Computed values

1. Nb2WSi2 [#127]: rVV10 (remark: doubtful: it includes the strain energy of another functional's geometry) formation energy -0.39 eV/atom
2. Sc2AsPO8 [Amm2]: revTPSS (remark: doubtful: it includes the strain energy of another functional's geometry) formation energy -2.52 eV/atom
3. CsRb3Cd4O2Se4 [#1]: r2SCAN formation energy -1.18 eV/atom
4. Mo4S5Se2Te [#6]: LDA (remark: doubtful: it includes the strain energy of another functional's geometry) formation energy -0.87 eV/atom